DFT results

[r2SCAN] Ti3NbB3O13 in R3, #146: electronic contribution to the dielectric constant from r2SCAN = 4.74
[r2SCAN] Zn2SnSiN4 in Pmn21: electronic contribution to the dielectric constant from r2SCAN = 5.61
[r2SCAN] wurtzite AlP in P63mc: electronic contribution to the dielectric constant from r2SCAN = 7.38 [experimental value: AlP (sphalerite, F-43m): electronic permittivity = 7.5 (derived from refractive index measurements)]
[r2SCAN] CdAl4As4S in R3m, #160: electronic contribution to the dielectric constant from r2SCAN = 7.67
[r2SCAN] ZnBe3Se4 in P-4m2, #115: electronic contribution to the dielectric constant from r2SCAN = 5.77
[r2SCAN] Li2Mg12ScAlO16 in R-3m, #166: electronic contribution to the dielectric constant from r2SCAN = 3.09
[r2SCAN] GeS2 in P4_2/nmc, #137: electronic contribution to the dielectric constant from r2SCAN = 5.63
[r2SCAN] BaGe2B6 in R3m, #160: electronic contribution to the dielectric constant from r2SCAN = 8.26